First-principles data

With r2SCAN+U+rVV10, we obtain for monoclinic MoSnO₂ in P2/c a nearest neighbours (Mo–O) of 2.14 Å and a nearest neighbours (Sn–O) of 2.28 Å. Calculations on orthorhombic ZrSrF₆ in Cmme with DFT (r2SCAN) yield a nearest neighbours (Zr–F) of 2.03 Å and a nearest neighbours (Sr–F) of 2.48 Å. Calculations on tetragonal Fe₂CaSrAs₂F₂ in P4mm with DFT (r2SCAN) yield a nearest neighbours (Ca–F) of 2.35 Å, a nearest neighbours (Fe–As) of 2.44 Å and a nearest neighbours (Sr–F) of 2.47 Å. Calculations on cubic Cr₂MgSe₄ in Fd3̄m with DFT (r2SCAN) yield a nearest neighbours (Cr–Se) of 2.55 Å and a nearest neighbours (Mg–Se) of 2.55 Å. Calculations on monoclinic GaInZnSe₂S₂ in C2 with DFT (r2SCAN) yield a nearest neighbours (Ga–S) of 2.30 Å, a nearest neighbours (Zn–S) of 2.34 Å, a nearest neighbours (Ga–Se) of 2.41 Å and a nearest neighbours (In–S) of 2.49 Å. Calculations on Sb2Te2Se in R3m with r2SCAN+rVV10 yield a nearest neighbours (Sb–Se) of 2.83 Å and a nearest neighbours (Sb–Te) of 2.98 Å. Calculations on hexagonal MoCrSe₄ in P6̄m2 with r2SCAN+rVV10 yield a nearest neighbours (Cr–Se) of 2.47 Å and a nearest neighbours (Mo–Se) of 2.53 Å. With DFT (r2SCAN), we obtain for orthorhombic AlCuCsF₆ in Pnma a nearest neighbours (Al–F) of 1.79 Å, a nearest neighbours (Cu–F) of 1.89 Å and a nearest neighbours (Cs–F) of 3.05 Å. With DFT (r2SCAN), we obtain for monoclinic IrTiSr₂O₆ in C2/m a nearest neighbours (Ti–O) of 1.95 Å, a nearest neighbours (Ir–O) of 1.99 Å and a nearest neighbours (Sr–O) of 2.60 Å. With DFT (r2SCAN), we obtain for tetragonal Sr₂CuO₅C in I4/m a nearest neighbours (C–O) of 1.28 Å, a nearest neighbours (Cu–O) of 1.95 Å and a nearest neighbours (Sr–O) of 2.50 Å. With r2SCAN+rVV10, we obtain for triclinic NbSbF₁₀ in P1̄ a nearest neighbours (Nb–F) of 1.81 Å and a nearest neighbours (Sb–F) of 1.86 Å. With DFT (r2SCAN), we obtain for triclinic Hf₃Sc₄O₁₂ in P1̄ a nearest neighbours (Hf–O) of 2.04 Å and a nearest neighbours (Sc–O) of 2.05 Å.